| Crystal | Space group | Theory | Result |
|---|---|---|---|
| SnNi4Ca2Ge3 | P-4m2 | DFT-r2SCAN | unscreened plasma energy of free electrons 4.69 eV; least unscreened plasma energy over polarisations 3.30 eV; lowest plasmon 15.27 eV; plasmonic quality −ε1/ε2 at 633 nm 0.67; sunlight absorbed by an opaque piece 37 %; daylight through a 10 nm film 41 % |
| AgSr2Ge | P2_1/m | DFT-r2SCAN | unscreened plasma energy of free electrons 2.32 eV; least unscreened plasma energy over polarisations 1.56 eV; lowest plasmon 10.85 eV; plasmonic quality −ε1/ε2 at 633 nm 0.17; sunlight absorbed by an opaque piece 53 %; daylight through a 10 nm film 38 % |
| Al5CoMg | P4/mmm | DFT-r2SCAN | unscreened plasma energy of free electrons 4.84 eV; least unscreened plasma energy over polarisations 4.76 eV; lowest plasmon 15.93 eV; plasmonic quality −ε1/ε2 at 633 nm 0.29; sunlight absorbed by an opaque piece 35 %; daylight through a 10 nm film 14 % |
| Pt5Pd2Sc5 | C2/m | DFT-r2SCAN | unscreened plasma energy of free electrons 3.82 eV; least unscreened plasma energy over polarisations 3.38 eV; lowest plasmon 11.53 eV; plasmonic quality −ε1/ε2 at 633 nm 0.44; sunlight absorbed by an opaque piece 39 %; daylight through a 10 nm film 38 % |
| AlGa4Mg3 | Pmma | DFT-r2SCAN | unscreened plasma energy of free electrons 7.91 eV; least unscreened plasma energy over polarisations 7.55 eV; lowest plasmon 13.60 eV; plasmonic quality −ε1/ε2 at 633 nm 1.6; sunlight absorbed by an opaque piece 13 %; daylight through a 10 nm film 13 % |
| Al4AgIrY2 | Amm2 | DFT-r2SCAN | unscreened plasma energy of free electrons 3.62 eV; least unscreened plasma energy over polarisations 2.43 eV; lowest plasmon 14.54 eV; plasmonic quality −ε1/ε2 at 633 nm 0.11; sunlight absorbed by an opaque piece 45 %; daylight through a 10 nm film 26 % |
| HfPd6Ge | Cmmm | DFT-r2SCAN | unscreened plasma energy of free electrons 2.90 eV; least unscreened plasma energy over polarisations 2.71 eV; lowest plasmon 10.34 eV; sunlight absorbed by an opaque piece 42 %; daylight through a 10 nm film 16 %; width of hyperbolic range 0.00 eV |
| AlNi6Zr2 | P-3m1 | DFT-r2SCAN | unscreened plasma energy of free electrons 3.52 eV; least unscreened plasma energy over polarisations 3.29 eV; lowest plasmon 14.93 eV; plasmonic quality −ε1/ε2 at 633 nm 0.15; sunlight absorbed by an opaque piece 38 %; daylight through a 10 nm film 18 % |
| Ga2Pd3Ca3 | Cmcm | DFT-r2SCAN | unscreened plasma energy of free electrons 3.53 eV; least unscreened plasma energy over polarisations 2.15 eV; lowest plasmon 10.94 eV; plasmonic quality −ε1/ε2 at 633 nm 0.82; sunlight absorbed by an opaque piece 33 %; daylight through a 10 nm film 38 % |
| SrPd2InSi | P4/nmm | DFT-r2SCAN | unscreened plasma energy of free electrons 4.98 eV; least unscreened plasma energy over polarisations 4.16 eV; lowest plasmon 12.80 eV; plasmonic quality −ε1/ε2 at 633 nm 1.3; sunlight absorbed by an opaque piece 30 %; daylight through a 10 nm film 45 % |
| Ni7Ge2Si | I4/mmm | DFT-r2SCAN | unscreened plasma energy of free electrons 4.17 eV; least unscreened plasma energy over polarisations 4.05 eV; lowest plasmon 18.43 eV; plasmonic quality −ε1/ε2 at 633 nm 0.55; sunlight absorbed by an opaque piece 37 %; daylight through a 10 nm film 28 % |
| GaMgCa | Pnma | DFT-r2SCAN | unscreened plasma energy of free electrons 3.48 eV; least unscreened plasma energy over polarisations 3.11 eV; lowest plasmon 11.81 eV; plasmonic quality −ε1/ε2 at 633 nm 0.50; sunlight absorbed by an opaque piece 38 %; daylight through a 10 nm film 26 % |
| HgIrAc2 | R-3m | DFT-r2SCAN | unscreened plasma energy of free electrons 3.72 eV; lowest plasmon 11.10 eV; plasmonic quality −ε1/ε2 at 633 nm 0.35; sunlight absorbed by an opaque piece 40 %; daylight through a 10 nm film 29 %; width of hyperbolic range 0.00 eV |
| Nb2AuS6 | C2/m | r2SCAN+rVV10 | unscreened plasma energy of free electrons 2.12 eV; least unscreened plasma energy over polarisations 0.55 eV; lowest plasmon 21.02 eV; interband onset 0.37 eV; sunlight absorbed by an opaque piece 65 %; daylight through a 10 nm film 44 % |
| GaIrRhFe | F-43m | DFT-r2SCAN | unscreened plasma energy of free electrons 4.58 eV; lowest plasmon 20.07 eV; sunlight absorbed by an opaque piece 47 %; daylight through a 10 nm film 15 %; mean interband ε2 from 800 to 2500 nm 16 |
| CuPd8La3 | R3m | DFT-r2SCAN | unscreened plasma energy of free electrons 1.99 eV; least unscreened plasma energy over polarisations 1.71 eV; lowest plasmon 9.81 eV; sunlight absorbed by an opaque piece 45 %; daylight through a 10 nm film 23 %; width of hyperbolic range 0.00 eV |